| Compound | System | Theory | Remark | Result |
|---|---|---|---|---|
| neutral Cd atom interacting with a neutral Tl atom in vacuum | ΔE = E$_{pair}$ − ΣE_atom, lowest electronic state identified | scalar-relativistic MP2 | not checked against measurements; lacks spin-orbit coupling, which matters here | interaction energy at a separation of 2 Å 4.790 eV; interaction energy at a separation of 2.2 Å 1.961 eV; interaction energy at a separation of 2.4 Å 0.690 eV; interaction energy at a separation of 2.6 Å 0.106 eV; interaction energy at a separation of 2.8 Å -0.156 eV |
| an isolated pair of neutral Cu and Xe atoms | lowest electronic state found, relative to the separate atoms | scalar-relativistic PBE0 | not checked against measurements | interaction energy at a separation of 1.3 Å 42.99 eV; interaction energy at a separation of 1.4 Å 28.16 eV; interaction energy at a separation of 1.5 Å 18.46 eV; interaction energy at a separation of 1.6 Å 12.05 eV; interaction energy at a separation of 1.8 Å 5.023 eV; interaction energy at a separation of 2 Å 2.026 eV |